First-principles data

| Crystal | Space group | Theory | K0 [GPa] |
|---|---|---|---|
| ordered Cs₀.₇₅Rb₀.₂₅RaBiTeO₆ | #111 | r2SCAN | 102 |
| CoNiSn | P63/mmc | r2SCAN | 150 |
| ReTeSe | #2 | r2SCAN+rVV10 | 50 |
| Ba₆Hf₅TiO₁₈ | #38 | r2SCAN | 162 |